the gas-phase dissociative electron attachment e⁻ + GaMe2(vinyl) → GaMe2⁻ + C2H3 by B2GP-PLYP-D3(BJ)//ωB97X-D3(BJ) (remark: not checked against measurements) -> thermochemical threshold energy at 0 K 2.70 eV
the gas-phase dissociative ionization e⁻ + MoCl2(PMe3) → MoCl(PMe3) + Cl⁺ + 2 e⁻ by PBE0-D3(BJ)//ωB97X-D3(BJ) (remark: not checked against measurements) -> thermochemical threshold energy at 0 K 17.02 eV
gas-phase electron–CHBrI collision process yielding the CBrI⁺ fragment ion, a neutral H atom and 2 free electrons by CCSD(T)//ωB97X-D3(BJ) (remark: not checked against measurements) -> thermochemical threshold energy at 0 K 12.21 eV
dissociative attachment process e + AsCl2Br → Br⁻ + AsCl2 in the gas phase by ωB97M-V//ωB97X-D3(BJ) (remark: not checked against measurements) -> thermochemical threshold energy at 0 K -0.75 eV
reaction AsH3(g) + e⁻ → AsH2⁻(g) + H(g) by ωB97M-V//ωB97X-D3(BJ) (remark: not checked against measurements) -> thermochemical threshold energy at 0 K 1.91 eV
the gas-phase dissociative ionization e⁻ + n-C5H12 → nBu⁺ (rearranged) + CH3 + 2 e⁻, parent molecule: pentane by CCSD(T)//ωB97X-D3(BJ) -> thermochemical threshold energy at 0 K 10.89 eV
gas-phase ion-pair formation e⁻ + AlMe(NH2)2 → Al(NH2)2⁺ + CH3⁻ + e⁻ by ωB97M-V//ωB97X-D3(BJ) (remark: not checked against measurements) -> thermochemical threshold energy at 0 K 10.19 eV
the gas-phase dissociative electron attachment e⁻ + SnMe2(OMe) → SnMe2⁻ + OCH3 by PBE0-D3(BJ)//ωB97X-D3(BJ) (remark: not checked against measurements) -> thermochemical threshold energy at 0 K 1.38 eV
the gas-phase ion-pair formation e⁻ + RhBr(CO) → Rh(CO)⁺ + Br⁻ + e⁻ by ωB97M-V//ωB97X-D3(BJ) (remark: not checked against measurements) -> thermochemical threshold energy at 0 K 7.14 eV
gas-phase dissociative electron attachment e⁻ + SiCl(NHMe) → Si(NHMe) + Cl⁻ by r2SCAN-D4//ωB97X-D3(BJ) (remark: not checked against measurements) -> thermochemical threshold energy at 0 K 0.90 eV
EI fragmentation GeCl(NH2)2 + e⁻ → [NH2]⁺ + GeCl(NH2) + 2e⁻ (gas phase) by CCSD(T)//ωB97X-D3(BJ) (remark: not checked against measurements) -> thermochemical threshold energy at 0 K 12.55 eV
gas-phase dissociative electron attachment e⁻ + NiF(dmap) → Ni(dmap)⁻ + F, dmap: 1-dimethylamino-2-propoxo by B2GP-PLYP-D3(BJ)//ωB97X-D3(BJ) (remark: not checked against measurements; a ground state's spin is unsure; an electronic state is unsure) -> thermochemical threshold energy at 0 K 5.41 eV
the gas-phase dissociative electron attachment e⁻ + InH2(OSiMe3) → InH(OSiMe3) + H⁻ by r2SCAN-D4//ωB97X-D3(BJ) (remark: not checked against measurements) -> thermochemical threshold energy at 0 K 2.10 eV
gas-phase ion-pair formation e⁻ + IrCp(CO)(PH3) → IrCp(CO)⁻ + PH3⁺ + e⁻ by r2SCAN-D4//ωB97X-D3(BJ) (remark: not checked against measurements) -> thermochemical threshold energy at 0 K 10.52 eV
gas-phase dissociative electron attachment e⁻ + GeCl(OMe) → GeCl + OCH3⁻ by B2GP-PLYP-D3(BJ)//ωB97X-D3(BJ) (remark: not checked against measurements) -> thermochemical threshold energy at 0 K 2.48 eV
reaction Ge(O)H(g) + e⁻ → GeH⁻(g) + O(g) by r2SCAN-D4//ωB97X-D3(BJ) (remark: not checked against measurements) -> thermochemical threshold energy at 0 K 3.45 eV
gas-phase dissociative ionization e⁻ + Sn(nBu)Cl3 → Sn(nBu)Cl2 + Cl⁺ + 2 e⁻ by ωB97M-V//ωB97X-D3(BJ) (remark: not checked against measurements) -> thermochemical threshold energy at 0 K 16.78 eV
dissociative attachment process e + HfCl4(OH2) → Cl⁻ + HfCl3(OH2) in the gas phase by r2SCAN-D4//ωB97X-D3(BJ) (remark: not checked against measurements) -> thermochemical threshold energy at 0 K 1.58 eV
polar dissociation of an isolated YOCl molecule to YO⁺ and Cl⁻ by electron impact by CCSD(T)//ωB97X-D3(BJ) (remark: not checked against measurements) -> thermochemical threshold energy at 0 K 7.22 eV
process e⁻ + BCl(OH) → BCl + OH⁻ (dissociative attachment, gas phase) by r2SCAN-D4//ωB97X-D3(BJ) (remark: not checked against measurements) -> thermochemical threshold energy at 0 K 3.31 eV
gas-phase dissociative ionization e⁻ + AlH2(vinyl) → AlH2 + C2H3⁺ + 2 e⁻ by ωB97M-V//ωB97X-D3(BJ) (remark: not checked against measurements) -> thermochemical threshold energy at 0 K 12.42 eV
gas-phase dissociative ionization e⁻ + GaMe2(iBu) → GaMe(iBu) + CH3⁺ + 2 e⁻ by PBE0-D3(BJ)//ωB97X-D3(BJ) (remark: not checked against measurements) -> thermochemical threshold energy at 0 K 13.10 eV
process e⁻ + BCl2(OH2) → BCl2⁻ + H2O (DEA, gas phase) by r2SCAN-D4//ωB97X-D3(BJ) (remark: not checked against measurements) -> thermochemical threshold energy at 0 K -0.73 eV
the gas-phase dissociative ionization e⁻ + LaCl3(SMe2) → LaCl3⁺ + Me2S + 2 e⁻ by PBE0-D3(BJ)//ωB97X-D3(BJ) (remark: not checked against measurements) -> thermochemical threshold energy at 0 K 11.06 eV